Simulation summary

Crystal, Case, Theory, Remark, Isotropic Mo-95 hyperfine coupling of the atom with the most spin (charge state -3) [MHz]
V_S–2F complex near the a-HfO2/monolayer MoS2 interface, 1.5 Å from interface 1 in monolayer MoS2, HSE06+D3(BJ), one site in one model; this method missed its lab check, 47.3